Simulation summary

Crystal & Space group & Case & Method & Remark & Result \\
\hline
ZrNbO4F & P222_1 & Cl at the O position (Cl_O) (next to 1 Nb), 1 in 16 & PBEsol & doubtful & net spin moment of the cell 0.192 μB; largest spin moment on one atom 0.040 μB \\
LaTaN2O & Fmm2 & - & r2SCAN & - & lattice constant a 7.899 Å; lattice constant b 8.223 Å; lattice constant c 8.145 Å \\
Cu4Cd2Si2TeSe7 & Cm & - & PET-MAD-S 1.6 (machine-learned potential) & - & energy of formation -0.3 eV/atom \\
(100)-oriented BaSrMgAs2 surface & Cmc2_1 & 6.8 Å film & PET-OMAD-S (machine-learned potential) & - & surface energy 0.8 J/m2 \\
Y2IrPd3Ga4 & P-4m2 & Pt at the Ir position (Pt_Ir), 1 in 4 & HSE06 & - & substitution energy -0.6 eV \\
MnPbTeO6 & P312 & F at the O position (F_O), 16.7% F & vdW-DF-cx+U & not the ground state & net spin moment of the cell 4 μB; largest spin moment on one atom 3.887 μB \\
Hf6PtSn & Pm-3 & Au at the Pt position (Au_Pt), 1 in 4 & optB88-vdW & - & density of states within about 0.4 eV of the Fermi level 0.930 states/eV per atom \\
CsLiTeCl6 & P312 & - & WC & doubtful: it includes the strain energy of another functional's geometry & energy of formation -1.3 eV/atom \\
MgNbPt2 & P4/mmm & - & PBEsol & - & elastic constant C33 245.9 GPa; elastic constant C44 118.9 GPa; Poisson's ratio (Hill average) 0.268; longitudinal speed of sound in a polycrystal 4.760 km/s; transverse speed of sound in a polycrystal 2.678 km/s; elastic Debye temperature 354.9 K \\
Hf2Pt3Pd & P4mm & (110) surface, 7.2 Å film & r2SCAN & - & work function 4.4 eV \\
Mn2Cr3GaS8 & R-3m & - & PBEsol+DMFT & - & largest lasting moment of a d shell in the paramagnet 4.646 μB; largest instantaneous moment of a d shell 4.686 μB \\
(110)-oriented TiAu3Zn2 surface & P4/mmm & 10.8 Å film & SCAN+rVV10 & - & net moment 0.2 μB/atom \\
(110)-oriented B27 TiSi surface & - & 7.9 Å film & PET-OMAD-S (machine-learned potential) & - & surface energy 2.0 J/m2 \\
(100)-oriented Fe2Pd8Ag surface & C2/m & 19.8 Å film & PBEsol & doubtful: the result may have an error that comes from the set-up or the analysis & largest spin moment on one atom 3.404 μB \\
Cd2OS & Pnma & Hg at the Cd position (Hg_Cd) (4-fold site), 1 in 16 & r²SCAN+D4 & - & substitution energy 1.5 eV \\
SrBe2PAs & I4mm & (100) surface, 3.7 Å film & r2SCAN & doubtful: the cells may differ in a second way, such as a distortion that only some of them made, so their differences needn't come from the stated change & surface energy 0.6 J/m2 \\
W3Ta2MoAl2 & Pm & - & PET-OMAD-S (machine-learned potential) & - & transverse speed of sound in a polycrystal 2.753 km/s; elastic Debye temperature 364.9 K \\
(010)-oriented monoclinic double perovskite Sr2ScNbO6 surface & - & 5.7 Å film & PBEsol & - & electron affinity 1.7 eV \\
TiNi2Si6 & P-3m1 & - & PET-OMat-S (machine-learned potential) & without LO-TO splitting & top optical phonon 388 cm-1 \\
(110)-oriented Sc4SbBi3 surface & P2/c & 10.6 Å film & PBEsol & - & work function 4.3 eV \\
(100)-oriented Mn2Ga5 surface & P4/mbm & 8.7 Å film & r²SCAN+rVV10 & - & density of states within about 0.2 eV of the Fermi level 0.425 states/eV per atom; spin polarisation near the Fermi level -16.18 %; largest spin moment on one atom 3.780 μB \\
ZnInSiN3 & Cc & - & PBEsol & - & volume 12 Å³/atom \\
V4AlSe8 & F-43m & neutral native Al interstitial (Al_i), 26-atom cell & r2SCAN & doubtful & largest shift of a host atom 0.284 Å \\
Li4OsH6 & R-3c & neutral Os antisite on the Li site (Os_Li) (6-fold site), 44-atom cell & MGGAC & - & net spin moment of the cell 0.999 μB; largest spin moment on one atom 0.595 μB \\
Ag2FeGeSe4 & Pmn2_1 & - & TM & - & largest spin moment on one atom 3.101 μB \\
SnSi5C6 & R3 & - & PBEsol & - & static permittivity 11 \\
(110)-oriented HfZr3NbN5 surface & I4mm & 9.0 Å film & PET-OMAD-S (machine-learned potential) & doubtful: the cells may differ in a second way, such as a distortion that only some of them made, so their differences needn't come from the stated change & surface energy 1.3 J/m2 \\
Mg2CdZnO4 & Cm & - & r²SCAN+rVV10 & - & calculated band gap 1.6 eV \\
(010)-oriented ordered Rb0.6Li0.4I surface & Immm & 12.2 Å film & HISS & - & electron affinity 1.7 eV \\
Zr2VSe6 & R-3 & - & HISS & doubtful & calculated band gap 0.6 eV \\
MnAt2 & C2/m & neutral Cu interstitial (Cu_i), 36-atom cell & BEEF-vdW & doubtful & net spin moment of the cell 0.004 μB; largest spin moment on one atom 4.360 μB \\
Sb3AsS6 & - & isolated sheet & rev-vdW-DF2 & doubtful & electron affinity 4.6 eV \\